With PBEsol, we obtain for Nb3AlC2N2 (Cm) a mass per unit volume of 6.962 g/cc, a mean nearest-neighbour distance of 2.148 angstrom, an a-axis length of 7.704 angstrom, a b-axis length of 2.976 angstrom, a lattice parameter c of 7.466 angstrom and a conventional unit cell angle β of 94.58 deg.